DFT results

Formula & Space group & Case & Functional & Remark & Calculated energy band gap [eV] \\
\hline
PbI2 & - & sheet & HSE06 & - & 3.3 \\
Ge$_3$SiO$_8$ & C2/m & +2.25% uniaxial strain along [100], other dimensions held & HSE06@PBE & - & 3.9 \\
Li$_2$Pd & P6/mmm & - & PBE & - & 0.0 \\
TiSi$_3$O$_8$ & C2 & - & HSE03 & - & 5.9 \\
In$_2$B$_2$PSbAs$_2$ & C2 & - & PBEsol+D3(BJ) & doubtful: the gap is so narrow that the bands may be crossed or inverted & 0.1 \\
Zr$_2$InS$_3$ & P$\bar{3}$m1 & at 1.5 GPa & PBE+SOC & - & 0.0 \\
SnGe$_4$Si$_7$ & Cm & +2.25% uniaxial strain along [010] & HSE06@PBE & - & 0.8 \\
ZrH4 & Cmcm & - & PBEsol & - & 1.2 \\